Simulation summary

1. bixbyite In2O3 (Ia-3), N on O's site next to interstitial H, net spin 0 μB at charge +2 and 1 μB at charge +1, in a metastable form at charge +2: hybrid DFT (HSE06) (remark: one charge is never the lowest (negative U); a lower electronic state was found; one vibration describes it poorly; from an extrapolated curve; such values missed their lab check) Huang–Rhys factor in charge state +1, starting from the geometry of charge state +2 89
2. In-Ga-O in the amorphous phase (In:Ga at. ratio 1:1), In atom (neighbours O at 2.01, 2.12, 2.13, 2.23 and 2.27 Å; nearest metal Ga at 3.37 Å; 2.29 Å from the defect) at an O vacancy (charge +2; the missing O was bonded to 3 In and 1 Ga; nearest metals In at 2.1 Å, Ga at 2.2 Å, In at 2.3 Å, In at 2.6 Å and Ga at 3.4 Å): HSE06 on r²SCAN geometries (remark: such values missed their lab check, which had only other elements; a learned potential made the glass; the sign means little, as η is near 1) ¹¹⁵In quadrupole coupling C_Q (eQV_zz/h) -294 MHz, EFG asymmetry parameter η 0.94
3. addition channel of the gas-phase WOF$_{4}$ + HBr reaction leading to W(OH)BrF$_{4}$: r²SCAN-D4//ωB97X-D3(BJ) (remark: not checked against measurements) enthalpy change of the reaction at 298 K -12.2 kJ mol⁻¹
4. dangling bond of O3≡Ge• type near the Ge(001)/GeO$_{2}$ interface, 3.7 Å into the amorphous GeO2 from interface 2, total charge 0, reaction: Ge• + HF → Ge-F + H: r²SCAN+rVV10 + transition-state theory with a kT/h prefactor (remark: one path at one site in one model; not checked against measurements) log10 of the forward rate constant (s⁻¹) from the ZPE-corrected barrier at 125 °C -5.6, log10 of the forward rate constant (s⁻¹) from the ZPE-corrected barrier at 400 °C 2.2, log10 k_−1 (k_−1 in s⁻¹, reverse step, ZPE-corrected) at 125 °C 7.8, log10 k_−1 (k_−1 in s⁻¹, reverse step, ZPE-corrected) at 400 °C 10.1
5. Ru$_{30}$Al$_{45}$N$_{25}$ (amorphous), melt-and-quench method: DFT-PBEsol (remark: its elements have begun to separate, so it may depend on the cell's size; not fully relaxed; a learned potential made the glass) minimum N–N nearest-neighbour separation 2.59 angstrom, N–Ru distance of closest approach 1.86 angstrom, N–Al distance of closest approach 1.79 angstrom, minimum Ru–Ru nearest-neighbour separation 2.25 angstrom, Ru–Al distance of closest approach 2.38 angstrom, minimum Al–Al nearest-neighbour separation 2.45 angstrom
6. bare β-Si3N4(0001), C atom (bonded to 2 H and C, and to Si of the surface) of intact adsorbed C2H4, coverage 0.67 per nm²: r²SCAN ΔSCF on r²SCAN+rVV10 geometries (remark: not checked against measurements; the surface is metastable, as it has a lower form) C 1s core-level shift with respect to C bound to 2 H and another C in gaseous C$_{2}$H$_{4}$ -1.46 eV, initial-state C 1s CLS vs. C with 2 H and one C as nearest neighbors in C$_{2}$H$_{4}$ vapor 0.24 eV, C 1s final-state shift vs. C with 2 H and one C as nearest neighbors in C$_{2}$H$_{4}$ vapor -1.70 eV
7. reaction Si2H6* → 2 SiH3* on Si-terminated IrSi(011) (axes b < a < c) precovered with 8.9 Cl per nm², supercell area of 1.57 nm²: rev-vdW-DF2 (remark: not checked against measurements) surface reaction energy ΔE, each adsorbate in its own cell -2.21 eV
8. Ga-Zn-O in the amorphous phase (Ga:Zn at. ratio 1:5), Zn atom (bonded to 4 O; 3.25 Å from the defect) at an O vacancy holding one H (charge +1; as H on metal; the missing O was bonded to 1 Ga and 2 Zn; nearest metals Ga at 1.7 Å, Zn at 1.9 Å, Zn at 2.1 Å, Ga at 3.2 Å and Zn at 3.2 Å): HSE06 on r²SCAN geometries (remark: such values missed their lab check; a learned potential made the glass) ⁶⁷Zn quadrupole coupling C_Q (eQV_zz/h) 47.6 MHz
9. gas-phase protolysis Pt(MeCp)(CH3)3 + CH3OH → Pt(CH3O)(MeCp)(CH3)2 + CH4: ωB97X-D3(BJ) reaction entropy ΔS$_{r}$ (298 K, 1 bar) -37.8 J/(mol K)
10. 2H-AlN, $\mathrm{Zn_{Al}}$–$\mathrm{Zr_{Al}}$ pair, charge 0, atom: N with 2 Al at 1.86 Å, 1 Zr at 2.01 Å and 1 Zn at 2.06 Å, 2.0 Å from the defect: DFT (r2SCAN) ground-state Bader charge of N -2.03 e, shift in the QTAIM atomic charge of N from its value in the defect-free crystal 0.38 e
11. Si-N cleavage reaction in silicon nitride wet etching by aqueous H$_{2}$F$_{3}$⁻ (model cluster Si(NHSiH$_{3}$)F$_{2}$-NHSiH$_{3}$), associative pathway, 3 additional explicit waters, etchant concentration 1 mol/L: ωB97M-V/C-PCM//B3LYP-D4 (remark: this method missed its lab check; in ωB97M-V/SMD it lies below a neighboring minimum, so is no barrier from that side) free energy of TS4 (2 hydrogen transfers) relative to the isolated reactants at 25 °C -19.6 kJ mol⁻¹
12. reaction Ti(CH3)(NH2)Cp2* → Ti(NH2)Cp2* + CH3* on N/Ti-terminated TiN(100): r²SCAN+rVV10//rev-vdW-DF2 (remark: this method puts whole depositions too far uphill) surface reaction energy ΔE, each adsorbate in its own cell -0.80 eV